Computed values

AlN(0001) with every outermost Al atom capped, 75% by NH2 and 25% by NH3, reaction N-H* + MoCl5 → N-MoCl4* + HCl, 1.00 nm² supercell | r2SCAN+rVV10 (remark: this method missed its lab check on barriers; a lower path may exist; a proton moves first, over the path's highest saddle; other bonds change too; the polar slab has an unscreened field) | transition-state energy (relative to the separated reactants, after a proton's move) -0.69 eV